First-principles data

Formula & Space group & Case & Functional & Remark & Result \\
\hline
Ga7Te10 & R32 & Hg substituting for Ga (site 1 of 3), 1 in 14 & HSE & doubtful: it includes the strain energy of another functional's geometry & substitution energy 1.12 eV \\
Ba$_{4}$LiCu$_{2}$AgAs$_{4}$ & Cm & - & r²SCAN & - & formation enthalpy -0.91 eV atom⁻¹ \\
CaCoNi$_{2}$Ga$_{4}$(11-20) & R-3m & 4.0 Å thick film & r²SCAN & - & workfunction 4.20 eV \\
YScTa$_{2}$O$_{8}$ & P2 & neutral V$_{Ta}$ center (site 2 of 2), relative to the pure elements, supercell of 24 atoms & r²SCAN & - & E$_{f}$ 18.00 eV \\
Zr$_{6}$PdTe$_{2}$(10-10) & P-62m & 13.3 Å thick film & r²SCAN+SOC & doubtful: it includes the strain energy of another functional's geometry & E$_{surf}$ 1.34 J/m^2 \\
W2S3Te & C2/m & sheet, 2 layers & r²SCAN+SOC & - & E$_{vac}$ − E$_{VBM}$ 4.38 eV \\
SiO2 & P6322 & Re substituting for Si, 1 in 12 & r²SCAN & - & total magnetic moment per cell 1 μ_B \\
TaW3Mo4 & Pmmm & neutral Mo vacancy (next to 8 W), 32-atom cell, from the pure elements & PET-OMAD-S (machine-learned potential) & - & E$_{f}$ 3.35 eV \\
Ni4CoAu2In3 & Pm & - & MACE-MPA-0 (machine-learned potential) & - & formation enthalpy 0.04 eV atom⁻¹ \\
Ti$_{4}$MoCo$_{3}$ & P4/mmm & - & PET-OMat-S (machine-learned potential) & without LO-TO splitting & top zone-centre optical mode 314 cm⁻¹ \\
LaVO$_{4}$ & I4$_{1}$/a & neutral O$_{i}$ center, 48 atoms per supercell & r²SCAN & - & largest host-atom relaxation distance 0.772 Å \\
In$_{4}$AlP$_{2}$Sb$_{3}$(010) & Imm2 & 8.8 Å thick film & HSE & - & calculated minimum direct band gap 0.984 eV \\